First-principles data

CoV3 (Pm-3n, no. 223), at 300 K by DFT (r2SCAN) -> median free path (heat carriers) 76 nm, median speed (heat carriers) 2.3 km/s, median lifetime (heat carriers) 36 ps